Computed values

Crystal & Space group & Case & Functional & Result \\
\hline
cubic CrAl & Pm-3m & - & r2SCAN & magnetic moment 0.00 μB per atom \\
orthorhombic InSbO₄ & Cmmm & - & r2SCAN & volume 12.3 Å^3/atom \\
tetragonal TiNiZn & I4mm & - & r2SCAN & largest atom-resolved magnetic moment 0.40 μB; saturation magnetisation μ_0M_s 0.00 T; absolute spin polarisation at the Fermi level 0.0 %; energy change from FM to the most stable non-FM ordering -6 meV per magnetic atom \\
trigonal Mg₂H₂O & P-3m1 & - & HSE06 & calculated smallest direct gap 5.96 eV \\
orthorhombic CsLuF₄ & Cmme & - & r2SCAN & volume 17.1 Å^3/atom \\
hexagonal LuHf₃Ti₂ & P-62m & - & r2SCAN & density ρ 10.39 g/cc; cohesion energy 5.40 eV/atom; DOS at E_F 0.87 per eV per atom \\
RuPS & P21/c & start: HSE06 & G0W0@HSE06 & minimum direct energy gap E_g from HSE06-based G₀W₀ 2.16 eV; excess of the smallest direct quasiparticle bandgap over the fundamental one in one-shot GW from HSE06 0.12 eV \\
tetragonal Sn & P4₃2₁2 & - & the learned potential PET-MAD, at its own relaxed structure and not DFT's & MLIP-relaxed volume 31.03 Å^3/atom; formation energy from geometry optimization with a machine learning interatomic potential alone 0.107 eV/atom; energy above the hull after geometry optimization with a machine-learning force field alone 107 meV/atom \\